Compound; Symmetry; System; Functional; ΔE_f [eV]
HfScSb; P4/nmm; neutral Sb-on-Sc antisite, 24 atoms per supercell, pure elements as reference; PET-OMat-S (machine-learned potential); 2.38
Zn6S2SeTe3; Cm; neutral Te vacancy (site 3 of 3), 36 atoms per supercell, pure elements as reference; HSE06 hybrid DFT; 2.86